Simulation summary

Crystal & Space group & System & Functional & Remark & Result \\
\hline
gas-phase dissociative electron attachment e⁻ + CrO2(OiPr)2 → CrO2(OiPr)⁻ + OiPr & - & - & ωB97M-V//ωB97X-D3(BJ) & not checked against measurements; the double hybrid and the other functionals disagree & thermochemical threshold energy at 0 K 0.20 eV \\
clean α-Al$_2$O$_3$(0001) surface & - & surface Al atom (bonded to 3 O, and to Cl of the adsorbate; 0.5 Å above the adsorbate-free surface's top heavy atom) beside reacted SiMe2Cl2 (split into C2H6ClSi (on O) and Cl (on Al)), adsorption density 0.73 nm⁻² & r²SCAN on r²SCAN+rVV10 geometries & other products may be lower & Bader charge of Al (ground state) 2.47 e; Bader charge of Al (with the core hole, counting its charge) 2.90 e \\
cubic AlIr & Pm$\bar{3}$m, cubic & interstitial I (I$_\text{i}$) diffusion, I2 atmosphere at 1 bar, treated as a dilute solid solution with no compound precipitation & PBEsol + harmonic transition-state theory on rescaled r²SCAN geometries and vibrations & not checked against measurements; the real crystal is probably full of vacancies, unlike this ideal one; the small cell strains the interstitial, raising its energy; the small cell strains the saddle, raising its energy & log10 of the permeability in atoms/(m s) (100 °C) -175.7; log10 of the permeability in atoms/(m s) (400 °C) -89.7; log10 of the permeability in atoms/(m s) (800 °C) -49.7 \\
the gas-phase ligand exchange WH2(O)F2 + AlH3 → WH3(O)F + AlH2F & - & - & ωB97X-D3(BJ) & - & W-H distance (new bond in the first product) 1.69 Å; W-H Mayer bond order (new bond in the first product) 0.96; Hirshfeld charge on the W in the first product 0.67 e; Al-F distance (new bond in the second product) 1.66 Å; Al-F Mayer bond order (new bond in the second product) 1.08; Hirshfeld charge on the Al in the second product 0.61 e \\
reaction CoCp2* → Co(cyclo[CCHCHCHCH])(Cp)* + H* on Co/Si-terminated CoSi(100) precovered with 10.2 H per nm² & - & periodic surface cell of 1.56 square nanometres & harmonic transition-state theory on RPBE//rev-vdW-DF2 & any barrier to entering the layer is left out; may be too fast, as any rise to the separated fragments isn't counted & log10 of the reaction probability per collision from the gas (300 °C, if the layer doesn't block it) -11.7 \\
hydroxylated m-HfO$_2$($\bar{1}$11) (2.3 terminal OH nm⁻², 2.3 bridging OH nm⁻²) & - & reaction O-H* + GeF4 → O-GeF3* + HF (first ligand exchange), computational cell spanning 1.31 nm^2 & HSE06-D3(BJ)//r²SCAN+rVV10 & - & lowest unoccupied level of the slab (after the step, with any gaseous product gone, relative to vacuum) -2.44 eV \\
aqueous cleavage of the Si-O bond of Si(OH)3-OB(OH)3⁻ (a cluster model of borosilicate glass) by HF with H3PO4 & - & microsolvated by 3 additional H2O, c(preassociated etchant) = 1 mol/L, associative path & ωB97M-V/SMD//B3LYP-D4 & this method missed its lab check & electronic energy of the reactant complex relative to the separated reactants -94.6 kJ/mol; electronic energy of the first transition state relative to the separated reactants (Si-F forms) -52.2 kJ/mol; electronic energy of the first intermediate relative to the separated reactants (adduct) -82.4 kJ/mol; electronic energy of the second transition state relative to the separated reactants (H transfer) -74.3 kJ/mol; electronic energy of the second intermediate relative to the separated reactants (adduct) -87.8 kJ/mol; electronic energy of the third transition state relative to the separated reactants (Si-O breaks) -81.3 kJ/mol \\
a bilayer of GaSe-type Ga2SSe (Se-Ga-Ga-S from the bottom) on GaSe-type Ga2SSe (S-Ga-Ga-Se from the bottom) sliding from AbbA BccB to AbbA CaaC stacking & - & sites lettered from the bottom, anions in capitals & r²SCAN+rVV10 & not checked against measurements; the shear stress is rough & peak interlayer shear stress 248 MPa \\
polar orthorhombic ZrO$_2$ (space group Pca2_1) with 6.25% of the cations replaced by La and 3.12% of the anions replaced by H & - & all stresses relaxed to zero, one SQS model Zr$_{30}$La$_2$O$_{62}$H$_2$, homogeneous (not domain-wall) switching with polar and spacer layers swapped & GGA-PBEsol & not checked against measurements & switching barrier 54.8 meV per formula unit; energy of the reversed state relative to the start, with the dopants left in place 31.3 meV per formula unit; spontaneous polarization (half the charge switched along c) 50.1 μC/cm² \\
a-InGaZnO (In:Ga:Zn = 1:1:4) & - & Zn atom (with a share of the trapped electrons; neighbours O at 2.03, 2.03 and 2.04 Å; nearest metal Zn at 2.67 Å; 1.66 Å from the defect) at an O vacancy with one H 3.4 Å away (charge -1; as H on metal; the missing O was bonded to 1 Ga and 2 Zn; the metals nearest to the vacant site are Zn at 1.6 Å, Zn at 1.7 Å, Zn at 2.1 Å, Zn at 2.2 Å and Zn at 3.3 Å) & r²SCAN & such values missed their lab check; a learned potential made the glass; it may ionize in a larger cell; metals trap two of the electrons, and in HSE06 such forms are almost never as stable as charge +1; includes a lasting rearrangement of the glass & quadrupole coupling C_Q of ⁶⁷Zn 18.9 MHz; field-gradient asymmetry η 0.18 \\
gaseous MoCl2(CO)3 & - & name: tricarbonyldichloromolybdenum & binary-encounter-Bethe (BEB) theory on G0W0 levels//ωB97X-D3(BJ) & not checked against measurements; a ground state's spin is unsure & total electron-impact ionization cross section at 70 eV 20.7 Å²; total electron-impact ionization cross section at 100 eV 20.4 Å²; total electron-impact ionization cross section at 200 eV 16.6 Å²; total electron-impact ionization cross section at 500 eV 9.97 Å²; total electron-impact ionization cross section at 1000 eV 6.10 Å² \\
clean (110) facet of NiAl & - & ordered monolayer of the phosphonic acid C12H27O3P (R-PO(OH)2 → RPO3* + H2, R = dodecyl), molecules packed at 3.46 per nm², 2 to a cell & rev-vdW-DF2 & this kind of calculation missed its lab check; the molecules pull a cation off the surface, and may etch it & monolayer thickness (from the uncoated surface's top atom to the molecules', not counting H) 12.1 Å \\